Calculated properties

At the hybrid DFT (HSE06) level, vanadium on Mo's site in free-standing monolayer MoSi2N4 (remark: such values missed their lab check) shows an acceptor ionization energy (0/-) of 0.73 eV, a (0/-) CTL below the CBM of 1.55 eV and an absolute (0/-1) transition level (vacuum level = 0) of -5.07 eV.
At the hybrid DFT (HSE06) level, a F–vacancy defect pair (F_C–V_C) in 4H-SiC (P6_3mc) (C(k) and C(k) sites, total magnetization 1 μ_B (q = +2) and 0 μ_B (q = +1), metastable structure at q = +1) shows a (2+/+) CTL above the VBM of 1.34 eV and a (2+/+) CTL below the CBM of 1.80 eV.
At the r2SCAN+rVV10 with HSE06 band edges level, a substitutional Mo impurity at the Zn site in cubic ZnTe (remark: spin-orbit coupling matters here, and is left out; less sure for a partly filled d or f shell) shows a (2+/+) CTL above the VBM of 0.40 eV and a (2+/+) CTL below the CBM of 1.93 eV.
At the HISS level, an Au–Na defect pair (Au_Si–Na_i) in diamond cubic Si (Fd-3m) (net spin moment: 1 μB for charge +1, 0 μB for charge 0) (remark: the spin is unsure; this method missed its lab check) shows a (+/0) CTL above the VBM of 0.41 eV and a donor ionization energy (+/0) of 1.01 eV.
At the r2SCAN+rVV10 with HSE06 band edges level, interstitial As in ordered Ga0.5Al0.5Sb (P-4m2) (ordered phase of the alloy) (remark: a lower state may be missing; spin-orbit coupling matters here, and is left out; a charge may not be stable) shows a (+/0) CTL above the VBM of 0.47 eV, a donor ionization energy (+/0) of 0.63 eV, an acceptor ionization energy (0/-) of 0.55 eV and a (0/-) CTL below the CBM of 0.54 eV.
According to DD-r2SCAN, Tc on Ti's site in rutile TiO2 (P42/mnm) (net spin 3 μB at charge 0 and 2 μB at charge -1) (remark: depends on the cell's size) has an acceptor ionization energy (0/-) of 3.06 eV and a (0/-) CTL below the CBM of 0.42 eV.
At the hybrid DFT (HSE06) level, a substitutional Hf impurity at the Mg site in MgAl2O4 spinel (remark: spin-orbit coupling matters here, and is left out; less sure for a partly filled d or f shell; the host's gap may be too narrow) shows a (+/-) CTL above the VBM of 6.70 eV and a (+/-) CTL below the CBM of 0.48 eV.
According to DFT (r2SCAN), a N–Si defect pair (N_O–Si_La) in hexagonal La2O3 (energetically preferred configuration in each charge state) (remark: not checked against measurements) has a (2+/0) CTL above the VBM of 1.30 eV, a pressure coefficient of the (+2/0) transition level relative to the valence band maximum of 0 meV/GPa and a pressure coefficient of EC − ε(+2/0) of 2 meV/GPa.
According to hybrid DFT (HSE06), a substitutional Sr impurity at the Al site in AlSb (F-43m) (remark: spin-orbit coupling matters here, and is left out; not checked against measurements) has an acceptor ionization energy (0/-) of 0.56 eV and a (0/-) CTL below the CBM of 1.19 eV.
At the hybrid DFT (HSE06) level, a substitutional Cu impurity at the Ta site in LiNbO3-type LiTaO3 (remark: less sure for a partly filled d or f shell; the host's gap is unsure; this method missed its lab check) shows a (3+/2+) CTL above the VBM of 1.02 eV, a (3+/2+) CTL below the CBM of 4.41 eV, a (2+/2-) CTL above the VBM of 1.60 eV, a (2+/2-) CTL below the CBM of 3.83 eV, a (2-/3-) CTL above the VBM of 2.23 eV and a (2-/3-) CTL below the CBM of 3.20 eV.
At the DFT (r2SCAN) level, B on N's site in h-BN (P63/mmc) (net spin 1 μB at charge -1 and 0 μB at charge -2) (remark: this method missed its lab check) shows a (-/2-) CTL above the VBM of 4.08 eV and a (-/2-) CTL below the CBM of 0.70 eV.
As measured, Ge (Fd-3m) has a defect level above the valence band of 0.028 eV (for Ti, single acceptor 0/-, substitutional, corrected for Poole-Frenkel effect, DLTS) and a defect level above the valence band of 0.028 eV (for Ti, single acceptor, 0/-, substitutional, corrected for Poole-Frenkel effect, DLTS). According to hybrid DFT (HSE06), substitutional Ti in diamond-cubic Ge (Fd-3m) (remark: an unsure finite-size correction; spin-orbit coupling matters here, and is left out; less sure for a partly filled d or f shell; this method missed its lab check) has an acceptor ionization energy (0/-) of 0.40 eV and a (0/-) CTL below the CBM of 0.36 eV.
According to G0W0@r2SCAN + r2SCAN relaxation energies, a substitutional Au impurity at the Al site in ordered In0.25Al0.75P (P-43m) (ordered phase of the alloy) (remark: spin-orbit coupling matters here, and is left out; less sure for a partly filled d or f shell; a charge may not be stable; the host's gap may be too narrow; not converged with the cell's size; not checked against measurements) has a (2+/+) CTL above the VBM of -0.01 eV.
At the hybrid DFT (HSE06) level, a substitutional Ag impurity at the Y site in trigonal YOF (remark: less sure for a partly filled d or f shell; the carriers may be the host's own; a charge may not be stable; the host's gap may be too narrow) shows a (2+/0) CTL above the VBM of 1.30 eV and a (2+/0) CTL below the CBM of 5.34 eV.
According to DD-r2SCAN, a C–vacancy defect pair (C_N–V_N) in sinoite (Si2N2O) (energetically preferred configuration in each charge state) (remark: the pair may not be bound; not checked against measurements) has a (-/2-) CTL above the VBM of 5.55 eV, a pressure coefficient of the (-1/-2) transition level relative to the valence band maximum of 32 meV/GPa and a pressure coefficient of EC − ε(-1/-2) of 31 meV/GPa.
At the HISS level, Te on O's site in wurtzite ZnO (P63mc) (net spin 1 μB at charge +1 and 0 μB at charge 0) (remark: this method missed its lab check) shows a (+/0) CTL above the VBM of 1.29 eV and a donor ionization energy (+/0) of 2.17 eV.
At the hybrid DFT (HSE06) level, a substitutional Ni impurity at the Ga site in ordered Ga0.25Al0.75P (P-43m) (ordered phase of the alloy) (remark: less sure for a partly filled d or f shell; this method missed its lab check) shows an acceptor ionization energy (0/-) of 0.67 eV and a (0/-) CTL below the CBM of 1.63 eV.
According to DD-RSH-CAM, Y on Si's site in β-Si3N4 (P63/m) (remark: the carriers may be the host's own; a charge may not be stable; this method missed its lab check) has a (-/3-) CTL above the VBM of 6.36 eV and a (-/3-) CTL below the CBM of 0.51 eV.
At the DFT (r2SCAN) level, Ti on Ga's site in CuAu-I ordered InGaAs2 (P-4m2) (net spin 0 μB at charge +1 and 1 μB at charge 0) (remark: one charge would lose its carrier to a band; this method missed its lab check) shows a (+/0) CTL above the VBM of 0.30 eV and a donor ionization energy (+/0) of 0.00 eV.
According to hybrid DFT (HSE06), La on Ti's site in rhombohedral BaTiO3 (R3m) (remark: less sure for a partly filled d or f shell; the host's gap is unsure; not checked against measurements) has a (+/-) CTL above the VBM of 0.94 eV and a (+/-) CTL below the CBM of 3.22 eV.
According to r2SCAN+rVV10 with HSE06 band edges, a substitutional I impurity at the Sb site in ordered AlSb0.5As0.5 (P-4m2) (ordered phase of the alloy) (remark: spin-orbit coupling matters here, and is left out; a charge may not be stable) has a (2+/+) CTL above the VBM of 1.12 eV, a (2+/+) CTL below the CBM of 0.21 eV, a (+/0) CTL above the VBM of 1.20 eV and a donor ionization energy (+/0) of 0.14 eV.
At the r2SCAN+rVV10 with HSE06 band edges level, a substitutional Hf impurity at the Zn site in ordered Mg0.5Zn0.5Se (P-4m2) (ordered phase of the alloy) (remark: spin-orbit coupling matters here, and is left out; less sure for a partly filled d or f shell; the host's gap may be too narrow) shows a (2+/+) CTL above the VBM of 1.96 eV, a (2+/+) CTL below the CBM of 0.98 eV, a (+/0) CTL above the VBM of 2.62 eV and a donor ionization energy (+/0) of 0.33 eV.
At the r2SCAN+rVV10 with HSE06 band edges + a hydrogenic model with r2SCAN's band mass level, a substitutional Pb impurity at the Bi site in rhombohedral Bi2Te3 (R-3m) (remark: spin-orbit coupling matters here, and is left out; this method missed its lab check) shows an acceptor ionization energy (0/-) of 0.00 eV and a (0/-) CTL below the CBM of 0.84 eV.
At the hybrid DFT (HSE06) level, a substitutional Ir impurity at the Si site in HfSiO4 (I4_1/amd) (remark: spin-orbit coupling matters here, and is left out; less sure for a partly filled d or f shell; an unsure finite-size correction; the host's gap may be too narrow) shows a (4-/5-) CTL above the VBM of 5.88 eV and a (4-/5-) CTL below the CBM of 1.37 eV.